Calculated properties

## Cu4Te5S (Pmmn), (021) surface
DFT (r2SCAN) results
electron work function: 4.89 eV